Simulation summary

At the HSE12s level, the MgZrRh(1 0 0) surface (space group P4/nmm, No. 129) (16.2-Å-thick slab) shows a near-Fermi-level density of states (DOS, window half-width ≈ 0.2 eV) of 0.487 states/eV per atom.

According to RPA@r²SCAN, CoNi3B4 (space group Pm, No. 6) has an energy of mixing ΔE_mix (reference states: CoB and NiB, both in space group Pnma) of 1.470 meV atom⁻¹.

At the HSE06 level, the CoAg3Cu2(11-20) surface (space group P3m1, No. 156) (5.4-Å-thick slab) shows an E_vac − E_F of 4.00 eV.

According to r²SCAN+SOC, a neutral Al vacancy (next to 10 Al and 1 Ru) in RuNiAl12 (space group Amm2) (42-atom cell) has a near-Fermi-level density of states (DOS, window half-width ≈ 0.4 eV) of 0.347 states/eV per atom.

According to r²SCAN, the SrTeF6(1 0 0) surface (space group C2/m, No. 12) (8.9-Å-thick slab) has an IP of 7.75 eV.

According to PBEsol, lithium at the magnesium position in MgPt2Ga (space group I4/mmm, No. 139) (site fraction 1/8) has a near-Fermi-level density of states (DOS, window half-width ≈ 0.4 eV) of 0.228 states/eV per atom.

At the PET-OMAD-S (machine-learned potential) level, a neutral aluminum vacancy in Cu7Al (space group Fm-3m, No. 225) (Al-rich environment, 32 atoms per supercell) shows a defect formation enthalpy ΔH_f of 1.93 eV.

According to PBEsol, Fe3Co7 (space group P-6m2, No. 187) (remark: doubtful) has a formation enthalpy of 0.05 eV per atom.

At the MACE-MPA-0 (machine-learned potential) level, the fluorite NpO2(3 1 1) surface (8.0-Å-thick slab) shows a surface formation energy of 1.60 J m-2.

According to r²SCAN, Ca4MgGa3 (space group P4/mmm) has an a of 5.223 Å and a lattice parameter c of 7.475 Å.

At the r²SCAN level, the Zr2TaMoC4(11-20) surface (space group R3m, No. 160) (6.4-Å-thick slab) shows a surface formation energy of 3.01 J m-2.

At the HSE12s level, Pt3Sn (space group P63/mmc) shows a theoretical VBM–CBM gap of 0.00 eV.

According to r²SCAN+D3(BJ)-ATM, the BeZnGe2As4(1 0 0) surface (space group I-4, No. 82) (13.8-Å-thick slab) has an IP of 5.31 eV.

According to SCAN+rVV10, the ordered Cd0.8Hg0.2S0.6Te0.4(0 1 0) surface (space group Cm, No. 8) (6.5-Å-thick slab) has a theoretical VBM–CBM gap of 1.67 eV.

At the GAM level, Bi substituting for Sb (11-fold site) in Ti2Ru3Sb2 (space group R3m) (1 in 14) (remark: doubtful: it includes the strain energy of another functional's geometry) shows a substitutional energy of 1.29 eV.

According to r²SCAN, a neutral xenon interstitial in Sr2CaIr (space group Pnma, No. 62) (calculated in a cell of 32 atoms) has a near-Fermi-level density of states (DOS, window half-width ≈ 0.4 eV) of 0.528 states/eV per atom.

According to r²SCAN, SiGe2 (space group C2221, No. 20) has a mass density of 4.814 g/cm^3, a mean NN distance of 2.428 Å, an a of 8.270 Å, a unit-cell edge length b of 8.294 Å, a lattice parameter c of 6.975 Å and an average distance d_avg from Ge to the 4 nearest atoms of 2.458 Å.

According to HSE06+D3(BJ), HfZr2SnSe8 (space group P-3m1, No. 164) has a theoretical largest energy gap near the Fermi level of 0.982 eV and a theoretical ε(lowest unoccupied) − ε(highest occupied) of 0.982 eV.

According to AM05, Ni3Ag6InSb (space group Cm, No. 8) (remark: doubtful: it includes the strain energy of another functional's geometry) has a formation enthalpy of 0.09 eV per atom.

At the HSE06 level, Hf2Zn2Ga (space group Cmmm, No. 65) shows a theoretical VBM–CBM gap of 0.00 eV.

According to HISS, a neutral bismuth-on-titanium antisite defect (site 2 of 2) in Ti4InBiN2 (space group P-6m2, No. 187) (calculated in a cell of 32 atoms) has a near-Fermi-level density of states (DOS, window half-width ≈ 0.4 eV) of 0.457 states/eV per atom.

According to MS0, the BaAu2SnS4(0 1 0) surface (space group I222, No. 23) (11.5-Å-thick slab) has an EA of 4.21 eV.

At the LDA level, the AuGa(1 1 0) surface (space group Pnma, No. 62) (7.8-Å-thick slab) (remark: doubtful: it includes the strain energy of another functional's geometry) shows a surface formation energy of 1.15 J m-2.

According to LDA, the (110) surface of Ag2Cu3Al (space group P2/m) (9.4 Å film) has a theoretical VBM–CBM gap of 0.00 eV.

At the HSE06 level, the SrCrO4(0 0 1) surface (space group I41/a, No. 88) (9.2-Å-thick slab) shows a mean NN distance of 1.782 Å, an extent of the slab's atomic coordinates along the surface normal of 8.012 Å and a smallest interatomic separation of 1.613 Å.

According to r²SCAN, a neutral platinum-on-palladium antisite defect (next to 2 Ag, 8 Pd and 2 Pt) in PtPd6Ag (space group P4/mmm, No. 123) (calculated in a cell of 32 atoms) has a near-Fermi-level density of states (DOS, window half-width ≈ 0.4 eV) of 1.416 states/eV per atom.

According to PBEsol, manganese at the magnesium position in geikielite (MgTiO3) (site fraction 1/8) has a theoretical largest energy gap near the Fermi level of 1.281 eV and a theoretical ε(lowest unoccupied) − ε(highest occupied) of 1.281 eV. Experimentally, undoped MgTiO3 (geikielite, R-3) has a band gap of 3.7 eV.

At the r²SCAN+D3(BJ)-ATM level, a sheet of InSbS2Se (space group P21/m, No. 11) (2 monolayers) shows an EA of 4.31 eV.

According to PBEsol, the SnTe5(1 0 0) surface (space group P2/m, No. 10) (21.9-Å-thick slab) has an E_vac − E_F of 5.04 eV.

According to r²SCAN, a neutral O interstitial in PtCu8 (space group I4/mmm) (27-atom cell, from the pure elements) has a defect formation enthalpy ΔH_f of 0.13 eV.

According to mBEEF, the KIrS2(11-20) surface (space group R-3m, No. 166) (9.3-Å-thick slab) has a theoretical min. direct gap of 0.656 eV.

At the v2-sregTM level, the (001) surface of Sc4In2O (space group I4/mmm) (15.1 Å film) shows an E_vac − E_F of 3.64 eV.